First-principles data

| Formula | Theory | Remark | Result |
|---|---|---|---|
| Fd-3m Si(100) on Fm-3m HfO2(110) | r2SCAN+rVV10 | - | work of separation 1.70 J/m^2; shortest interfacial contact distance 1.66 Å; interfacial dipole 2.13 eV |
| BAsO₄(100) [I4̄] grown on Ge(110) [Fd3̄m] | r2SCAN+rVV10 | - | work of separation 0.597 J/m^2; shortest interfacial contact distance 1.79 Å; interfacial dipole 1.01 eV |
| NiBr₂(0001) [R3̄m] grown on Cu₂MgSiS₄(010) [Pmn2₁] | r2SCAN+rVV10 | - | work of separation 0.249 J/m^2; shortest interfacial contact distance 3.56 Å; interfacial dipole -0.120 eV |
| FePt(001) [P4/mmm] grown on CaHI(001) [P4/nmm] | r2SCAN+rVV10 | this method failed a lab check: work of separation | work of separation 0.602 J/m^2 |
| Nb₅N₆(101̄0) [P6₃/mcm] grown on Nb₃Pt(100) [Pm3̄n] | r2SCAN+rVV10 | - | work of separation 5.01 J/m^2; shortest interfacial contact distance 2.12 Å; Φ(Nb₅N₆) − Φ(Nb₃Pt) -0.253 eV |
| HgIn(011̄2) [R3̄m] grown on Ti₃Al(101̄0) [P6₃/mmc] | r2SCAN+rVV10 | - | work of separation 2.51 J/m^2; shortest interfacial contact distance 2.74 Å; Φ(HgIn) − Φ(Ti₃Al) 0.516 eV |
| MgIn₂S₄(100) [Fd3̄m] grown on SiS₂(010) [Ibam] | r2SCAN+rVV10 | - | work of separation 0.166 J/m^2; shortest interfacial contact distance 3.14 Å; interfacial dipole 0.278 eV |
| LaSn₃(110) [Pm3̄m] grown on YP(100) [Fm3̄m] | r2SCAN+rVV10 | - | work of separation 1.00 J/m^2; shortest interfacial contact distance 2.94 Å; Φ(LaSn₃) − Φ(YP) -0.681 eV |
| MoP₂(010) [Cmc2₁] grown on Cr₅B₃(112) [I4/mcm] | r2SCAN+rVV10 | - | work of separation 3.65 J/m^2; shortest interfacial contact distance 1.94 Å; Φ(MoP₂) − Φ(Cr₅B₃) -0.119 eV |
| P4/mbm V3B2(110) on Pnma SrCaSi(001) | r2SCAN+rVV10 | this method failed a lab check: work of separation | work of separation 2.42 J/m^2 |
| Cmc21 Si2N2O(110) on R-3c Ga2O3(01-12) | r2SCAN+rVV10 | - | work of separation 3.00 J/m^2; shortest interfacial contact distance 1.67 Å; interfacial dipole 0.822 eV |
| Cu(111) [Fm3̄m] grown on Nd₂O₃(0001) [P3̄m1] | r2SCAN+rVV10 | this method failed a lab check: work of separation | work of separation 0.980 J/m^2 |